At the AM05 level, B2 PdCu (-2% biaxial strain in the (001) plane) shows a lowest zone-center optical phonon frequency (negative if imaginary) of 227.3 1/cm. According to PBEsol, trigonal Hg2Cd2S3Se (P3m1) has a lowest zone-center optical phonon frequency (negative if imaginary) of 23.72 1/cm.